Calculated properties

1. amorphous In55Ga30Si15 oxide: r2SCAN+rVV10 (remark: a learned potential made the glass) density 5.629 g/cm³, Young's modulus 97.6 GPa, mean coordination of the cations 5.03, mean bond length 2.015 Å, formation energy -2.04 eV/atom
2. non-crystalline SiO$_{2}$-MgO-P$_{2}$O$_{5}$ (molar ratio 64.9:30.4:4.7): r²SCAN (remark: a learned potential made the glass) static dielectric constant 5.38
3. non-crystalline Se$_{55}$Te$_{24}$Ge$_{21}$: r2SCAN with HSE06's shift (remark: a learned potential made the glass) refractive index at 1550 nm 2.875
4. non-crystalline HfO$_{2}$-TiO$_{2}$-Lu$_{2}$O$_{3}$-Sc$_{2}$O$_{3}$ (molar ratio 59.9:27.1:8.5:4.5): r2SCAN with HSE06's shift (remark: a learned potential made the glass) calculated Tauc gap 4.50 eV, refractive index at 633 nm 2.139
5. non-crystalline La$_{0.85}$Hf$_{0.15}$O$_{1.37}$N$_{0.14}$: r2SCAN with HSE06's shift (remark: a learned potential made the glass) calculated Tauc gap 3.55 eV, refractive index at 633 nm 2.147
6. a-Co$_{42}$Fe$_{23}$B$_{21}$Si$_{14}$: r²SCAN (remark: a learned potential made the glass) density 7.289 g/cm³, mean coordination 11.9, mean bond length 2.416 Å, formation energy -0.0853 eV/atom
7. non-crystalline Hf$_{0.61}$Zr$_{0.23}$Si$_{0.16}$O$_{1.02}$N$_{0.65}$: r²SCAN (remark: a learned potential made the glass) static dielectric constant 22.0
8. non-crystalline Te$_{37}$Ge$_{27}$Se$_{26}$S$_{10}$: r2SCAN with HSE06's shift (remark: a learned potential made the glass; this method failed a lab check: Tauc gap, between like materials) calculated Tauc gap 0.868 eV
9. non-crystalline Se$_{52}$As$_{48}$: a learned potential density 4.258 g/cm³, number density 33.29 atoms/nm³, mean coordination 2.49
10. non-crystalline In$_{2}$O$_{3}$-Ga$_{2}$O$_{3}$-ZnO (36.2 mol% In$_{2}$O$_{3}$ and 21.3 mol% Ga$_{2}$O$_{3}$, balance ZnO): r2SCAN+rVV10 (remark: a learned potential made the glass) density 6.186 g/cm³, Young's modulus 110 GPa, mean coordination of the cations 4.97, mean bond length 2.056 Å, formation energy -1.79 eV/atom
11. non-crystalline Ta$_{2}$O$_{5}$-BaO-La$_{2}$O$_{3}$-GeO$_{2}$ (molar ratio 39.7:29:13:18.3): r2SCAN+rVV10 (remark: a learned potential made the glass) density 6.881 g/cm³, Young's modulus 73.5 GPa, mean coordination of the cations 6.33, mean bond length 2.277 Å, formation energy -3.12 eV/atom
12. a-Co$_{65}$Nb$_{20}$Fe$_{15}$: r²SCAN (remark: a learned potential made the glass) density 8.715 g/cm³, mean coordination 12.5, mean bond length 2.610 Å, formation energy 0.0747 eV/atom